DFT results

transition-state theory on rev-vdW-DF2//r²SCAN+rVV10 run on a-Si3N4 with 4.3 NH2/nm² and 4.3 NH/nm², reaction CHO2* + H2O → HCOOH + OH* at a full inhibitor layer of HCOOH (bound by HCOOH + NH2* → CHO2* + NH3; 4.3 per nm²), cell footprint 1.16 nm², gas pressure set to 10 Pa (remark: r2SCAN+rVV10 missed its lab check on layers' densities and losses; its edge-sharing tetrahedra may be unusually reactive; one patch of a glass that a learned potential made; the slab has a lower form) finished: Arrhenius activation energy at 250 °C, relative to the adsorbed state = 0.63 eV, log10 of the surface reaction rate constant relative to the adsorbed state, k in s⁻¹, T = 250 °C = 4.9, log kb (base 10, backward reaction, s⁻¹) at 250 °C = 8.8, log10 γ (γ = reaction probability per collision) at 250 °C = -7.4